the aqueous reaction of water with the TiO2 model cluster Ti(OH)3-OTi(OH)3 that breaks the Ti–O bond (extra explicit H2O: 4, medium: pure water, reaction: hydrolysis) was studied in ωB97M-V/C-PCM//B3LYP-D4 (remark: this method missed its lab check; the change with temperature is unreliable; the metal has fewer neighbors than in many solids, so may react far more easily than its film; the metal may hold too few waters; ωB97M-V's barriers on metals are below measured ones; forms with a further bridge, which can be much lower, were left out), where its log10 of the Eyring rate per bond in s⁻¹ (80 °C, in pure water) equals 5.0 and its log10 of the Eyring rate per bond in s⁻¹ (160 °C, in pure water) equals 4.2.